Computed values

Task: estimate the HSE06 ΔSCF on r2SCAN+rVV10 geometries result for a C atom (in C2H5Cl3Ta; bonded to 2 H, C and Ta) of the adsorbed product of the step O-TaCl4* + BEt3 → O-TaEtCl3* + BEt2Cl (earlier: TaCl5 binds at O-H and loses Cl as HCl) on (101) surface of α-cristobalite SiO₂ with a single-silanol density of 4.9 nm⁻² (coverage 0.61 × 10¹⁴ cm⁻²) (remark: not checked against measurements; the product may have lower forms).
Answer: core-level C 1s binding-energy shift (relative to C bonded to 3 H and C in gaseous BEt3) -0.54 eV

Task: estimate the PBEsol ΔSCF on r2SCAN+rVV10 geometries result for a C atom (bonded to 2 H, C and I) of intact adsorbed EtI on hydroxylated monoclinic HfO2(-111), with 2.3 terminal OH and 2.3 bridging OH per nm² (coverage 0.76 per nm²) (remark: not checked against measurements).
Answer: core-level C 1s binding-energy shift (relative to C bonded to 2 H, C and I in gaseous EtI) -0.91 eV

Task: estimate the RPBE ΔSCF on r2SCAN+rVV10 geometries result for a C atom (in C6H5S; bonded to H and 2 C, and to O of the surface) of reacted PhSH (split into C6H5S (on O and Ru) and H (on Ru)) on O(2×2)/Ru(0001) surface with hcp-site O at 1/4 ML coverage (coverage 0.99 × 10¹⁴ cm⁻²) (remark: not checked against measurements; other products may be lower).
Answer: core-level C 1s binding-energy shift (relative to C bonded to H and 2 C in gaseous PhSH, 1.39 and 1.40 Å from its heavy neighbours, after adding the adsorbate-free surface's work function) 0.45 eV

Task: estimate the r2SCAN ΔSCF on r2SCAN+rVV10 geometries result for a C atom (in C4F4; bonded to 2 F and C, and to Mo of the surface) of reacted hexafluorobutadiene (split into C4F4 (on Mo) and 2 × F (on Mo)) on Mo(110) (clean surface) (coverage 0.89 × 10¹⁴ cm⁻²) (remark: not checked against measurements; other products may be lower).
Answer: ΔBE(C 1s) vs. C bonded to 2 F and C in C₄F₆(g) after adding Φ of the adsorbate-free surface -4.33 eV, initial-state part of the C 1s XPS chemical shift relative to carbon with 2 F and one C as bonded neighbors in C₄F₆ vapor (work function of the surface before adsorption added) -1.18 eV and C 1s final-state shift vs. C bonded to 2 F and one C in gas-phase C₄F₆ after addition of the adsorbate-free substrate's work function -3.15 eV

Q: What does r2SCAN ΔSCF on r2SCAN+rVV10 geometries give for a C atom (bonded to H and 2 C, and to Al of the surface) of intact adsorbed ZrCp(NMe2)3 on bare α-Al2O3(0001) (coverage 0.73 per nm²) (remark: not checked against measurements; partly dissociated, with a bond stretched by over 18%; at best metastable, as a reacted form is lower)?
A: The core-level C 1s binding-energy shift (relative to C bonded to H, 2 C and Zr in gaseous ZrCp(NMe2)3) is -0.49 eV, the initial-state part of the C 1s shift (relative to C bonded to H, 2 C and Zr in gaseous ZrCp(NMe2)3) is 0.29 eV and the final-state (screening) part of the C 1s shift (relative to C bonded to H, 2 C and Zr in gaseous ZrCp(NMe2)3) is -0.78 eV.